Q: What does r2SCAN+rVV10 give for pyrochlore gadolinium hafnate?
A: The energy of formation is -3.9 eV/atom.

Task: estimate the r2SCAN+rVV10 result for Mg$_{2}$O(SO$_{4}$) (C2/m, #12).
Answer: depth of the self-trapped hole's level 2.96 eV and hole self-trapping energy 1.33 eV

Q: What does r2SCAN give for a neutral Fe vacancy in FeNiPt6 (P4/mmm) (Fe-rich)?
A: The defect formation energy is 1.5 eV.

Q: What does G0W0 from r2SCAN (with r2SCAN's spin-orbit coupling added) give for Ba$_{3}$Sr$_{4}$O$_{7}$ (R-3m, #166)?
A: The computed least direct gap by G0W0 with spin-orbit coupling is 4.70 eV and the computed excess of the least direct gap over the band gap by G0W0 with spin-orbit coupling is 0.00 eV.

Q: What does r2SCAN give for the (041) surface of Ho5Os2Te2 (Cmcm)?
A: The surface energy is 0.8 J/m2.

Q: What does r2SCAN give for the (010) facet of LaMg$_{4}$Al$_{2}$ (Cmmm, #65)?
A: The surface energy is 0.8 J/m2.

Q: What does HSE06 give for MnSnTeO$_{6}$ (P321, #150)?
A: The computed band gap is 2.2 eV.

Task: estimate the DD-r2SCANH with spin-orbit coupling result for MoSI (F-43m, #216).
Answer: computed band gap 1.8 eV

Task: estimate the r2SCAN result for YAlC (P4/nmm).
Answer: density 4.21 g/cm³, cohesive energy 5.54 eV/atom and states at Fermi level 0.216 per eV per atom

Task: estimate the the study of doping limits (r2SCAN, against HSE06's band edges) result for BaCu2S2 (Pnma).
Answer: n-type doping limit below the conduction-band bottom 1.586 eV and p-type doping limit above the valence-band top -0.56 eV

Q: What does r2SCAN+rVV10 give for a neutral vacant tellurium site in DyBiTe$_{3}$ (R3m, #160) (Te-rich conditions)?
A: The defect formation energy is 2.1 eV.

Q: What does r2SCAN give for Mn$_{3}$ReO$_{6}$ (Pc, #7)?
A: The energy of formation is -1.8 eV/atom.